{"compound": "YGaSn2", "space_group": "Cmcm", "method": "DFT (r2SCAN)", "net moment [μB/atom]": 0.00}
{"compound": "SrAgAs", "space_group": "F-43m", "method": "DFT (PBEsol)", "net moment [μB/atom]": 0.00}
{"compound": "Ni9Si2As", "space_group": "P4/mmm", "method": "DFT (r2SCAN)", "net moment [μB/atom]": 0.00}
{"compound": "Cu2RhSiS4", "space_group": "I-42m", "method": "hybrid DFT (HSE06)", "net moment [μB/atom]": 0.00}